GGA-PBEsol predicts that La2BiO2 (I4/mmm) (ε_biax = +1.6% in the (001) plane, all other strains zero) has a density of states within about 0.2 eV of the Fermi level of 0.163 states/eV per atom, an energy relative to the unstrained cell of 6.002 meV/atom and a mean in-plane stress, positive in tension of 2.526 GPa. vdW-DF2 gives BaCuAs (P-6m2) (constrained to the BaCuP lattice) a density of states within about 0.2 eV of the Fermi level of 0.194 states/eV per atom and a mean Fermi velocity of 1.555 10⁵ m/s. GGA-PBEsol gives WCoIr (Imm2) a density of states within about 0.2 eV of the Fermi level of 1.055 states/eV per atom, a mean Fermi velocity of 3.164 10⁵ m/s, a spin polarisation near the Fermi level of -25.53 %, a shear modulus (Hill average) of 149.2 GPa, a Young's modulus (Hill average) of 387.3 GPa and a largest spin moment on one atom of 0.784 μB. GGA-PBEsol predicts that Nb4N5 (I4/m) (+1.5% axial strain in the [100] direction) has a density of states within about 0.2 eV of the Fermi level of 0.218 states/eV per atom, an energy relative to the unstrained cell of 3.844 meV/atom and a uniaxial stress, positive in tension of 7.192 GPa.